Computed values

At the r²SCAN, static, by perturbation theory level, Al3 La1 P4 (#40) shows a powder average of the second-order non-linear coefficient d at zero frequency of 107.07 pm/V and a maximum co-polarised NLO coefficient d in the static limit of 153.11 pm/V.

At the r²SCAN, static, by perturbation theory level, As1 Cs1 F4 (#9) shows a powder average of the second-order non-linear coefficient d at zero frequency of 1.08 pm/V and a maximum co-polarised NLO coefficient d in the static limit of 1.66 pm/V.

According to r²SCAN, static, by perturbation theory, Mo1 O6 Ti1 Zn1 (#146) has a powder average of the second-order non-linear coefficient d at zero frequency of 23.41 pm/V and a maximum co-polarised NLO coefficient d in the static limit of 30.42 pm/V.

At the r²SCAN, static, by perturbation theory level, Na1 O3 Te1 Tl1 (#144) shows a powder average of the second-order non-linear coefficient d at zero frequency of 9.20 pm/V and a maximum co-polarised NLO coefficient d in the static limit of 15.08 pm/V.